hexagonal gallium mononitride, B_Ga–Sc_Ga, in its lowest form at each charge | HSE06 (remark: not checked against measurements) | ΔE_f (q = +1, E_F = E_VBM) at a hydrostatic volume change ΔV/V_0 = -1.5%: -15 meV | ΔE_f (q = +1, E_F = E_VBM) at a hydrostatic volume change ΔV/V_0 = +1.5%: 9 meV | ΔE_form (-2% biaxial strain, (001) plane, q = +1, E_F at VBM): 104 meV | ΔE_form (+2% biaxial strain, (001) plane, q = +1, E_F at VBM): -59 meV | ΔE_form (-1% strain, uniaxial stress ∥ [100], q = +1, E_F at VBM, most stable orientation): -14 meV | ΔE_form (+1% strain, uniaxial stress ∥ [100], q = +1, E_F at VBM, most stable orientation): -33 meV
amorphous Al₂O₃ surface with OH at an areal density of 7.2 nm⁻², C atom (bonded to 3 H and O; C-O 1.44 Å) of intact adsorbed SiPh(OMe)3, coverage 0.45 per nm² | r²SCAN ΔSCF on r²SCAN+rVV10 geometries (remark: its lab check passed, but had no case like this; one small patch, and a learned potential made the glass; the surface is metastable, as it has a lower form) | C 1s core-level binding energy (CLBE, from the surface's pre-adsorption vacuum level, aligned to one measured peak): 291.99 eV